Calculated properties

crystal & space group & functional & remark & result \\
\hline
Ta$_{2}$Co$_{3}$Ni$_{3}$ & Pmmm, no. 47 & r2SCAN & metallic, and in good metals electrons carry most of the heat & Pugh's ductility index (B/G) 1.98; longitudinal wave velocity 5.79 km s⁻¹; transverse wave speed c$_{T}$ 3.18 km s⁻¹; average acoustic velocity 3.55 km s⁻¹; T$_{Debye}$ 463 K; minimum lattice contribution to the thermal conductivity 1.3 W/m·K \\
Y12Co6Sn & Im-3 & r2SCAN & - & Sn-site V$_{zz}$ 0.00 ×10²¹ V/m² \\
RbNaMgTe$_{2}$ & I$\bar{4}$m2, no. 119 & r²SCAN+rVV10 & - & E$_{hull}$ 44 meV atom⁻¹; cohesive energy 2.89 eV per atom; density 3.76 g/cc; E$_{form}$ (SOC) -1.123 eV per atom \\
Sc2SiSe & Cmcm & r2SCAN & metallic, and in good metals electrons carry most of the heat & Pugh's ductility index (B/G) 1.48; longitudinal wave velocity 6.42 km s⁻¹; transverse wave speed c$_{T}$ 3.83 km s⁻¹; average acoustic velocity 4.24 km s⁻¹; T$_{Debye}$ 472 K; minimum lattice contribution to the thermal conductivity 1.1 W/m·K \\
Ca$_{2}$Zn$_{4}$AlGe$_{3}$ & P$\bar{4}$m2, no. 115 & r2SCAN & - & elastic modulus c$_{11}$ 111 GPa; elastic modulus c$_{12}$ 53.4 GPa; elastic modulus c$_{13}$ 36.1 GPa; elastic modulus c$_{33}$ 154 GPa; elastic modulus c$_{44}$ 32.5 GPa; elastic modulus c$_{66}$ 33.9 GPa \\
RhAu$_{3}$Sn$_{6}$ & P2$_{1}$/c, no. 14 & r2SCAN & - & Rh-site V$_{zz}$ 1.83 ×10²¹ V/m²; EFG asymmetry parameter η at the Rh site 0.55 \\
SrRu$_{2}$Al$_{9}$ & P6/mmm, no. 191 & r2SCAN & - & elastic modulus c$_{11}$ 144 GPa; elastic modulus c$_{12}$ 74.3 GPa; elastic modulus c$_{13}$ 60.2 GPa; elastic modulus c$_{33}$ 91.0 GPa; elastic modulus c$_{44}$ 64.0 GPa \\
YSe3 & Cmcm & r²SCAN+rVV10 & - & interband ε$_{2}$ at 0.5 eV 32; interband ε$_{2}$ at 0.75 eV 26; interband ε$_{2}$ at 1 eV 9.0; interband ε$_{2}$ at 1.25 eV 4.5; interband ε$_{2}$ at 1.5 eV 2.8; interband ε$_{2}$ at 2 eV 1.4 \\
NaBaP$_{3}$O$_{9}$ & P2$_{1}$2$_{1}$2$_{1}$, no. 19 & r2SCAN & - & G 24.2 GPa; modulus of elasticity in tension 60.2 GPa; transverse contraction ratio 0.24; density 3.35 g/cc; incompressibility K 38.0 GPa; universal anisotropy factor A$_{U}$ 0.40 \\
ZrRe2 & P63/mmc & r2SCAN & - & L* 83; CIE a* 2; CIELAB yellow-blue coordinate b* 6; CIE 1976 a,b chroma 6 \\
HfFeIrSn & F$\bar{4}$3m, no. 216 & r2SCAN & - & R(450 nm) 44 %; R(550 nm) 39 %; R(633 nm) 41 %; R(650 nm) 42 % \\
Ti2MnPd9 & P4/mmm & r2SCAN & - & computed E$_{g}$ 0.00 eV \\